Calculations on Zr2CN (space group C2/m) (+3.6% biaxial strain in the (001) plane, other dimensions held) with PET-MAD-S 1.6 (machine-learned potential) yield an energy relative to the unstrained structure of 50.77 meV atom⁻¹ and an average in-plane normal stress (+ tensile, − compressive) of 16.30 GPa.